Calculated properties

r²SCAN run on Sc at the Σ3 (111)[11̄0] symmetric tilt grain boundary of bcc Mo, 0.69 nm² per solute atom (remark: not checked against measurements) finished: surface segregation energy from a substitutional site in bulk Mo, solute at its most stable site on either fracture surface (negative if bound) = -1.46 eV